| Crystal | Space group | System | Theory | Remark | Result |
|---|---|---|---|---|---|
| C$_{10}$H$_{6}$B$_{2}$F$_{4}$N$_{4}$ | C2/m | pressurized to 2 GPa | DFT (LDA) | doubtful | directional harmonic mean hole mass ⟨1/m$_{h}$*⟩⁻¹ 2.228 m0 |
| GaAlN2 | Cm | +0.75% biaxial strain in the (100) plane | DFT-PBEsol | - | directional harmonic mean hole mass ⟨1/m$_{h}$*⟩⁻¹ 0.541 m0; E(ε) − E(0) 1.605 meV per atom; average in-plane stress (tensile positive) 3.210 GPa |
| Sn$_{4}$Se$_{3}$Te | - | 2D form, in-plane strain: +0.75%, biaxial | DFT (LDA) | - | directional harmonic mean hole mass ⟨1/m$_{h}$*⟩⁻¹ 0.203 m0 |
| AsOF | P21 | -0.5% biaxial strain in the (010) plane | rev-vdW-DF2 | - | directional harmonic mean hole mass ⟨1/m$_{h}$*⟩⁻¹ 1.839 m0; E(ε) − E(0) 0.261 meV per atom; average in-plane stress (tensile positive) -0.155 GPa |
| PbHg3Se3Te | Pmm2 | - | DFT-r2SCAN | - | directional harmonic mean hole mass ⟨1/m$_{h}$*⟩⁻¹ 1.393 m0 |
| Mg3Hg2SeTe4 | R3m | - | DFT-PBEsol | - | directional harmonic mean hole mass ⟨1/m$_{h}$*⟩⁻¹ 0.142 m0 |
| Al$_{4}$Se$_{3}$S | P3m1 | - | r2SCAN+D3(BJ) | - | directional harmonic mean hole mass ⟨1/m$_{h}$*⟩⁻¹ 0.545 m0 |
| Ag$_{2}$ZnF$_{4}$ | I4/mmm | - | DFT-PBEsol | - | directional harmonic mean hole mass ⟨1/m$_{h}$*⟩⁻¹ 2.075 m0 |
| Al$_{5}$PAs$_{2}$Sb$_{2}$ | I$\bar{4}$m2 | fixed Ga$_{5}$PAs$_{2}$Sb$_{2}$ cell | rSCAN | - | directional harmonic mean hole mass ⟨1/m$_{h}$*⟩⁻¹ 0.251 m0 |
| post-perovskite MgGeO$_{3}$ | Cmcm | +1% (001) biaxial strain | DFT-PBEsol | doubtful | directional harmonic mean hole mass ⟨1/m$_{h}$*⟩⁻¹ 1.678 m0 |
| Hf$_{2}$Sn$_{2}$S$_{5}$Se$_{3}$ | Pm | - | r2SCAN+D3(BJ) | doubtful: the gap is so narrow that the bands may be inverted | directional harmonic mean hole mass ⟨1/m$_{h}$*⟩⁻¹ 0.496 m0 |
| BaCaScNbO$_{6}$ | R3 | - | revTPSS | - | directional harmonic mean hole mass ⟨1/m$_{h}$*⟩⁻¹ 3.212 m0 |
| Al$_{3}$N$_{2}$As | Cmc2$_{1}$ | +2.25% biaxial strain parallel to (001), zero out-of-plane strain | DFT-PBEsol | - | directional harmonic mean hole mass ⟨1/m$_{h}$*⟩⁻¹ 0.970 m0; E(ε) − E(0) 14.18 meV per atom; average in-plane stress (tensile positive) 7.209 GPa |
| Ba$_{2}$CrNbO$_{6}$ | Fm$\bar{3}$m | +1.6% [111] uniaxial strain | r2SCAN+rVV10 | not the ground state; doubtful | directional harmonic mean hole mass ⟨1/m$_{h}$*⟩⁻¹ 2.900 m0 |
| PbHfSiO$_{5}$ | C2/c | +0.75% (100) biaxial strain | DFT-PBEsol | - | directional harmonic mean hole mass ⟨1/m$_{h}$*⟩⁻¹ 1.282 m0; E(ε) − E(0) 1.223 meV per atom; average in-plane stress (tensile positive) 2.225 GPa |
| RbF5 | I41/amd | - | HLE17 | doubtful | directional harmonic mean hole mass ⟨1/m$_{h}$*⟩⁻¹ 0.592 m0 |
| Pb$_{3}$Cd$_{2}$Se$_{5}$ | R$\bar{3}$m | - | optPBE-vdW | - | directional harmonic mean hole mass ⟨1/m$_{h}$*⟩⁻¹ 0.282 m0 |
| GaS | R$\bar{3}$m | -1% (10$\bar{1}$0) biaxial strain | r2SCAN+rVV10 | - | directional harmonic mean hole mass ⟨1/m$_{h}$*⟩⁻¹ 0.482 m0 |
| C$_{14}$H$_{16}$N$_{2}$Te$_{6}$ | P$\bar{1}$ | pressurized to 4 GPa | r2SCAN+D3(BJ) | - | directional harmonic mean hole mass ⟨1/m$_{h}$*⟩⁻¹ 1.360 m0 |
| α-KrF$_{2}$ | - | - | vdW-DF2 | doubtful | directional harmonic mean hole mass ⟨1/m$_{h}$*⟩⁻¹ 4.431 m0 |
| C$_{4}$H$_{4}$I$_{2}$HgN$_{2}$ | C2/c | - | HSE06+D3(BJ) | doubtful | directional harmonic mean hole mass ⟨1/m$_{h}$*⟩⁻¹ 0.815 m0 |
| RbLiH2Br2Cl2 | C2 | -2.4% uniaxial strain along [010] | DFT-r2SCAN | - | directional harmonic mean hole mass ⟨1/m$_{h}$*⟩⁻¹ 1.718 m0 |
| KBrI$_{6}$ | R$\bar{3}$m | - | DFT (LDA) | - | directional harmonic mean hole mass ⟨1/m$_{h}$*⟩⁻¹ 1.575 m0 |
| Kr | Fm-3m | at 4 GPa | DFT (LDA) | doubtful | directional harmonic mean hole mass ⟨1/m$_{h}$*⟩⁻¹ 0.936 m0 |